Calculated properties

Task: estimate the r2SCAN result for the neutral carbon interstitial in Ca4Au5Si3 (Cm) (36-atom cell, from the pure elements).
Answer: formation energy 1.5 eV

Q: What does r2SCAN give for a neutral Br vacancy (site 2 of 2) in Ag4Br3I (I-42m) (32-atom cell, from the pure elements)?
A: The formation energy is 2.7 eV.

Q: What does r2SCAN+SOC give for a neutral bismuth-on-tellurium antisite in La3Bi2Te (P-3m1) (24-atom cell, from the pure elements) (remark: doubtful: it includes the strain energy of another functional's geometry)?
A: The formation energy is 1.0 eV.

Task: estimate the PBEsol result for a neutral nickel-site vacancy in NiAgIn4 (P4/mmm) (24-atom cell, from the pure elements).
Answer: formation energy 0.8 eV

Q: What does r2SCAN give for a neutral ruthenium-site vacancy in YRuGa (P-6m2) (36-atom cell, from the pure elements)?
A: The formation energy is 1.0 eV.

Task: estimate the HSE06 result for a neutral zirconium-on-calcium antisite in Ca2ZrPd9 (P4/mmm) (24-atom cell, from the pure elements) (remark: doubtful: it includes the strain energy of another functional's geometry).
Answer: formation energy -1.6 eV

Q: What does MACE-MPA-0 (machine-learned potential) give for a neutral yttrium-site vacancy (next to 3 Mg, 12 Rh and 1 Y) in MgY3Rh8 (Cm) (36-atom cell, from the pure elements)?
A: The formation energy is 3.9 eV.

Task: estimate the HSE06 result for the neutral nitrogen interstitial in Ba3In3Ga2 (P6_3/mmc) (32-atom cell, from the pure elements) (remark: doubtful: it includes the strain energy of another functional's geometry).
Answer: formation energy 0.2 eV

Task: estimate the PET-OMat-S (machine-learned potential) result for a neutral platinum-on-iron antisite (next to 13 Fe and 1 Pt) in Fe8Pt (I4/mmm) (27-atom cell, Fe-rich).
Answer: formation energy 0.0 eV

Task: estimate the PBEsol result for a neutral zirconium-on-titanium antisite in Zr2TiS6 (P-3m1) (36-atom cell, from the pure elements) (remark: doubtful: it includes the strain energy of another functional's geometry).
Answer: formation energy -1.0 eV

Task: estimate the r2SCAN+rVV10 result for the neutral tungsten self-interstitial in W4MoS7Se3 (Cm) (30-atom cell, from the pure elements).
Answer: formation energy 4.2 eV

Task: estimate the PBEsol result for a neutral oxygen-site vacancy (site 2 of 5) in Li2UMo2O10 (P-1) (30-atom cell, from the pure elements).
Answer: formation energy 4.9 eV

Q: What does r2SCAN give for a neutral Y vacancy (site 3 of 3) in Y5C (R-3m) (24-atom cell, Y-rich)?
A: The formation energy is 2.1 eV.

Q: What does r2SCAN+D4 give for a neutral oxygen-site vacancy (3-fold site) in BaCu2O3 (Cmmm) (36-atom cell, from the pure elements)?
A: The formation energy is 2.0 eV.

Task: estimate the PBEsol result for a neutral manganese-on-iridium antisite in VMnIrNi (Pmmm) (32-atom cell, from the pure elements) (remark: doubtful).
Answer: formation energy 1.0 eV

Q: What does r2SCAN give for a neutral palladium-site vacancy (5-fold site) in BaPd2GeAs (I4/mmm) (30-atom cell, from the pure elements)?
A: The formation energy is 1.6 eV.

Q: What does MACE-MPA-0 (machine-learned potential) give for a neutral aluminum-site vacancy in ordered LaGa0.8Al0.2 (P4/mmm) (40-atom cell, from the pure elements)?
A: The formation energy is 1.0 eV.

Q: What does PBEsol give for a neutral ruthenium-on-cobalt antisite in ZrRuCo2B (P4/mmm) (30-atom cell, from the pure elements)?
A: The formation energy is 0.1 eV.

Task: estimate the r2SCAN result for a neutral vanadium-site vacancy in Hf4VC5 (I4/mmm) (50-atom cell, from the pure elements).
Answer: formation energy 4.8 eV

Q: What does rev-vdW-DF2 give for a neutral silver-site vacancy (9-fold site) in Mg6YAg4 (P-6m2) (33-atom cell, from the pure elements) (remark: doubtful: it includes the strain energy of another functional's geometry)?
A: The formation energy is 0.6 eV.

Task: estimate the PET-MAD-S 1.6 (machine-learned potential) result for a neutral H interstitial in YPt2Cu (P4/mmm) (32-atom cell, from the pure elements).
Answer: formation energy 0.4 eV

Task: estimate the r2SCAN+rVV10 result for the neutral lithium interstitial in CsICl6 (R-3m) (32-atom cell, from the pure elements) (remark: doubtful: the cell's symmetry or starting geometry may have kept it from a lower structure).
Answer: formation energy -2.4 eV

Q: What does HSE06 give for a neutral iridium-on-zinc antisite (next to 10 Zn) in LaIrZn11 (P-1) (26-atom cell, from the pure elements) (remark: doubtful: it includes the strain energy of another functional's geometry)?
A: The formation energy is -0.9 eV.

Q: What does r2SCAN give for the neutral indium self-interstitial in Y2ScInN4 (Pmm2) (32-atom cell, from the pure elements) (remark: doubtful)?
A: The formation energy is 9.1 eV.